Simulation summary

compound & space group & method & remark & energy relative to the composition-weighted average of LiO and NaO in their P-6m2 forms [meV atom⁻¹] \\
\hline
Na5LiO6 & R32 & RPA@r2SCAN & doubtful: the cell and its end members may not have kept one structure & 63.17 \\